{"compound": "Ba4AgSn3O12", "space_group": "Im-3m", "method": "HSE", "calculated E_g [eV]": 0.74}
{"compound": "Ag2SiF8", "space_group": "C2/m", "method": "r²SCAN", "elastic constant C44 [GPa]": 4.6, "elastic constant C55 [GPa]": 7.8, "elastic constant C66 [GPa]": 8.5, "elastic constant C15 [GPa]": -9.9, "elastic constant C25 [GPa]": -2.7, "elastic constant C35 [GPa]": -5.8}